BeB2C2 (Pmmn), (010) surface | DD-RSH-CAM, as a correction to r²SCAN | DD-RSH-CAM electron affinity 3.02 eV | ionisation potential of the most stable crystal face calculated with DD-RSH-CAM 4.29 eV
trigonal Li2BaTe2 (P-3m1, trigonal) | DD-RSH-CAM with spin-orbit coupling | calculated band gap 3.1 eV
α-La2WO6, F_O | the study of a defect in HSE06 (with r²SCAN's lattice and size correction) | deepest defect level from the nearest band edge (HSE06) 0.66 eV | HSE06 dopant donor ionization energy E_C − E_D 0.66 eV
InGaO3 II | G0W0 from r²SCAN (with r²SCAN's spin-orbit coupling added) | lowest direct bandgap relative to the fundamental bandgap (one-shot GW with spin-orbit interaction) 0.30 eV
tetragonal TbPtIn5 (P4/mmm, tetragonal) | r²SCAN+rVV10 | bulk modulus 81 GPa
orthorhombic Mn11Sb8 (Pnma, orthorhombic), (001) face | r2SCAN | work function Φ 4.3 eV
trigonal Ca4Ta2O9 (P-3c1, trigonal), (0001) face | r2SCAN | ionization potential 4.0 eV
cubic ZrOS | r2SCAN (remark: no self-trapped carrier was found) | E_ST (electron) 0.00 eV | electron self-trapping energy at a metal or metalloid site 0.00 eV
orthorhombic Sc5Te2 (Cmcm, orthorhombic) | r²SCAN+rVV10 | crystal density 5.00 g cm⁻³ | E_compound − E_competing phases 43 meV/atom | crystal binding energy relative to isolated atoms 4.50 eV/atom | density of states at the Fermi energy 0.77 per eV per atom
orthorhombic BaAg2In2 (Pnma, orthorhombic), (102) face | r2SCAN | work function Φ 2.8 eV
orthorhombic RaV2O6 (Pnma, orthorhombic) | r2SCAN | ΔE_f -2.8 eV/atom
Ba8AlRh7F40 (P-1) | r2SCAN | net spin moment 0.0 Bohr magnetons per atom
tetragonal CaCd2ZnTe4 (I-4, tetragonal) | HSE06 | calculated E_g (direct) 2.13 eV
orthorhombic Ho3FeB7 (Cmcm, orthorhombic) | r2SCAN | G 157 GPa | tensile modulus 363 GPa
monoclinic Bi5TiNbWO15 (Cc, monoclinic) | r2SCAN | crystal density 8.56 g cm⁻³ | E_compound − E_competing phases -2 meV/atom | crystal binding energy relative to isolated atoms 5.23 eV/atom
orthorhombic ScPtGa (Pnma, orthorhombic), (210) face | the study of adsorption in HSE06+D4 (starting from r²SCAN's structures) | HSE06-D4 adsorption energy of CO -1.36 eV